We ran DFT-HSE06 on Se incorporated on the P sublattice (SeP) in zinc blende InP (charge state +1) and found that its isotropic on-site force constant of Se is 7.0 eV/Å². We ran DFT-r2SCAN on Se on N's site in beta-Si3N4 (P63/m) (2c (on the threefold axis) N site, charge +1) and found that its minimum principal value of the onsite force-constant tensor Φ_ii of the selenium atom is 7.0 eV/Å², its middle eigenvalue of the on-site force-constant matrix of Se is 30.5 eV/Å² and its maximum principal value of the onsite force-constant tensor Φ_ii of the selenium atom is 30.5 eV/Å².